Calculated properties

## As2Pd2Sr in I4/mmm
r²SCAN results
spectral width of the hyperbolic regime: 0.00 eV
average interband ε₂ between 800 and 2500 nm: 21

## In4Sn in C2/m
r²SCAN results
spectral width of the hyperbolic regime: 0.00 eV
average interband ε₂ between 800 and 2500 nm: 55